| formula | case | theory | remark | result |
|---|---|---|---|---|
| Si(100)-(2×1):H (one H per dimer atom) after exchange of 6.8 H per nm² for Cl | one impact of a neutral 25 eV Ar atom, perpendicular impact on a slab at 0 K, lateral offsets of 1.95 Å from Cl lying 1.9 Å above the uppermost host atom and 1.23 Å from Si lying 2.5 Å below it, depth positive below that atom | r2SCAN molecular dynamics | one trajectory, not a mean | potential energy change at 1.2 fs -0.02 eV; potential energy change at 7.1 fs 0.04 eV; potential energy change at 13 fs 0.57 eV; potential energy change at 19.1 fs 2.42 eV; potential energy change at 25.5 fs 4.80 eV; potential energy change at 32.3 fs 4.15 eV |
| bare Mo(110) | one impact of a neutral 50 eV Ar atom, incident along the normal, on a line that passes 1.56 Å from Mo at the top and 1.68 Å from Mo at the top, slab at 0 K, depths below the host's highest atom, negative above it | r2SCAN molecular dynamics | one trajectory, not a mean | potential energy change at 134 fs 34.10 eV; potential energy change at 178.3 fs 26.37 eV; potential energy change at 644.8 fs 13.06 eV |
| pristine Cu(111) after an uptake of 6.1 Cl atoms nm⁻² | recoil ejection of CuCl from the surface, collective kick of the CuCl unit (shared ligands in) along the surface normal, outward, 9 Cu–Cu and 2 Cl–Cu bonds to the surface, Cu at −1.86 Å relative to the highest atom, 0.66 nm² cell, 0 K, one 6.766 eV trajectory | r2SCAN molecular dynamics | - | potential energy change at 15.18 fs 0.62 eV; potential energy change at 30.37 fs 1.31 eV; potential energy change at 45.85 fs 1.92 eV; potential energy change at 62.72 fs 2.73 eV; potential energy change at 81.31 fs 3.14 eV; potential energy change at 103.49 fs 3.67 eV |
| clean amorphous InGaZnO4 after addition of HCl at 7.7 nm⁻² | recoil ejection of GaCl from the surface, kick along the outward normal to the group GaCl as a whole with ligands that it shared with its neighbours, which has 3 Ga-O, 1 Ga-Cl and 1 Cl-Zn bonds to the surface and whose Ga lies 4.11 Å below the highest atom, 1.16 nm² cell at 0 K, one trajectory after a recoil of 12.54 eV | r2SCAN molecular dynamics | may be off, as the trajectory didn't conserve energy well; a learned potential made the glass | potential energy change at 111.8 fs 5.22 eV; potential energy change at 137.9 fs 6.04 eV; potential energy change at 172.87 fs 6.79 eV; potential energy change at 219.51 fs 7.97 eV; potential energy change at 272.73 fs 8.05 eV; potential energy change at 328.76 fs 8.07 eV |
| pristine Al(111) after an uptake of 29.0 H atoms nm⁻² | recoil ejection of Al from the surface, kick along the outward normal to the Al atom, which has 6 Al-H and 1 Al-Al bonds to the surface and lies 1.93 Å below the highest atom, 0.83 nm² cell at 0 K, one trajectory after a recoil of 6.317 eV | r2SCAN molecular dynamics | - | potential energy change at 8.21 fs 0.81 eV; potential energy change at 17.69 fs 1.59 eV; potential energy change at 27.1 fs 2.06 eV; potential energy change at 37.51 fs 2.55 eV; potential energy change at 48.7 fs 3.23 eV; potential energy change at 65.25 fs 3.74 eV |
| amorphous HfO2 with 6.7 OH per nm², then modified (OH replaced by F: 1.7 per nm²) | recoil ejection of HfF from the surface, kick along the outward normal to the group HfF as a whole, which has 5 Hf-O bonds to the surface and whose Hf lies 3.22 Å below the highest atom, 1.19 nm² cell at 0 K, one trajectory after a recoil of 17.91 eV | r2SCAN molecular dynamics | may be off, as the trajectory didn't conserve energy well; a learned potential made the glass | potential energy change at 133.3 fs 12.80 eV; potential energy change at 164.43 fs 13.48 eV; potential energy change at 198.84 fs 13.21 eV; potential energy change at 236.04 fs 13.17 eV; potential energy change at 272.04 fs 12.87 eV; potential energy change at 305.04 fs 12.66 eV |
| rearranged form of amorphous Al2O3 with OH | recoil ejection of Al(OH) from the surface, kick along the outward normal to the group Al(OH) as a whole, which has 3 Al-O bonds to the surface and whose Al lies 1.63 Å below the highest atom, 1.11 nm² cell at 0 K, one trajectory after a recoil of 17.14 eV | r2SCAN molecular dynamics | a learned potential made the glass | potential energy change at 6.26 fs 1.80 eV; potential energy change at 12.77 fs 4.40 eV; potential energy change at 19.71 fs 6.76 eV; potential energy change at 28.73 fs 8.77 eV; potential energy change at 40.56 fs 9.61 eV; potential energy change at 58.51 fs 10.12 eV |
| β-Ga2O3(010), bare and reconstructed | recoil ejection of Ga from the surface, single trajectory, Ga bonded to 4 O atoms of the slab and 0.29 Å lower than the highest atom, given 14.6 eV of kinetic energy along the outward normal, 1.37 nm² supercell, T = 0 K | r2SCAN molecular dynamics | - | potential energy change at 8.51 fs 1.55 eV; potential energy change at 18 fs 4.22 eV; potential energy change at 26.99 fs 5.79 eV; potential energy change at 38.98 fs 7.10 eV; potential energy change at 51.81 fs 7.91 eV; potential energy change at 63.22 fs 8.50 eV |
| initially bare cubic TaN(100), then modified (added F: 1.3 per nm²) | recoil ejection of F from the surface, single trajectory, topmost F bonded to 1 surface Ta atom and given 6.29 eV of kinetic energy along the outward normal, 0.77 nm² supercell, T = 0 K | r2SCAN molecular dynamics | the fragment may still share charge with the slab where its flight was stopped | potential energy change at 7 fs 1.29 eV; potential energy change at 15.13 fs 2.69 eV; potential energy change at 23.03 fs 3.51 eV; potential energy change at 33.92 fs 4.10 eV; potential energy change at 46.02 fs 4.42 eV |
| clean W(100) | one impact of a neutral 25 eV He atom, perpendicular impact on a slab at 0 K, lateral offsets of 1.63 Å from an uppermost W and 1.06 Å from W lying 1.5 Å below the top, depth positive below the highest host atom | r2SCAN molecular dynamics | one trajectory, not a mean | potential energy change at 12.2 fs 9.56 eV; potential energy change at 14.7 fs 9.13 eV; potential energy change at 26.1 fs 22.36 eV; potential energy change at 56.6 fs 10.56 eV; potential energy change at 114 fs 14.01 eV; potential energy change at 215 fs 13.58 eV |
| amorphous SiO2 bearing F, in a rearranged configuration | recoil ejection of SiF from the surface, 23.14 eV center-of-mass recoil of SiF along the outward normal, with its Si atom 1.22 Å below the highest atom and 3 Si-O bonds to the substrate, cell area 1.45 nm², T = 0 K, one trajectory | r2SCAN molecular dynamics | a learned potential made the glass | potential energy change at 5.57 fs 2.83 eV; potential energy change at 11.29 fs 6.90 eV; potential energy change at 18.46 fs 10.42 eV; potential energy change at 26.48 fs 12.61 eV; potential energy change at 37.3 fs 14.54 eV; potential energy change at 50.9 fs 16.38 eV |
| SH/H co-terminated Ge(100)-(2×1), one of each per dimer, SH aligned on one side of the row | recoil ejection of H from the surface, H atom 0.89 Å below the topmost atom, with 1 H-Ge bond to the surface, 3.314 eV recoil along the outward surface normal, 1.28 nm² cell, 0 K, single trajectory | r2SCAN molecular dynamics | - | potential energy change at 2.26 fs 1.03 eV; potential energy change at 5.28 fs 2.29 eV; potential energy change at 9.8 fs 2.81 eV; potential energy change at 16.14 fs 3.02 eV |
| non-crystalline Si2N2O carrying NH2 (1.7 per nm²), OH (3.4 per nm²) and NH (3.4 per nm²) | recoil ejection of H from the surface, single trajectory, topmost H bonded to 1 surface N atom and given 5.65 eV of kinetic energy along the outward normal, 1.18 nm² supercell, T = 0 K | r2SCAN molecular dynamics | a learned potential made the glass | potential energy change at 1.74 fs 1.83 eV; potential energy change at 4.13 fs 4.05 eV; potential energy change at 8.95 fs 4.96 eV; potential energy change at 16.71 fs 5.17 eV; potential energy change at 24.72 fs 5.12 eV; potential energy change at 31.74 fs 5.05 eV |
| amorphous Si3N4 with NH2 and NH (rearranged configuration) | one impact of a neutral 5 eV H atom, incidence along the normal, b = 0.60 Å to H at height 0.7 Å above the top and b = 0.66 Å to N at the top, aimed 0.1 Å from the highest Si atom, slab at 0 K, depths referenced to the host's highest atom, positive below, negative above | r2SCAN molecular dynamics | one trajectory, not a mean; a learned potential made the glass | potential energy change at 12 fs 1.95 eV; potential energy change at 15.6 fs 1.91 eV; potential energy change at 67.9 fs 1.98 eV; potential energy change at 123.2 fs 1.44 eV; potential energy change at 165.7 fs 1.71 eV; potential energy change at 230 fs 1.21 eV |
| single-layer MoS2 in which S has been replaced by F at a density of 2.9 per square nanometre | recoil ejection of MoF from the surface, 14.24 eV recoil along the outward surface normal applied to MoF as a unit, bridging ligands included, 5 Mo-S and 1 F-Mo surface bonds, Mo 1.53 Å beneath the topmost atom, 1.40 nm² supercell, T = 0 K, single MD trajectory | r2SCAN molecular dynamics | - | potential energy change at 117.69 fs 9.13 eV; potential energy change at 142.1 fs 10.15 eV; potential energy change at 168.25 fs 10.76 eV; potential energy change at 204.14 fs 10.23 eV; potential energy change at 249.91 fs 11.11 eV |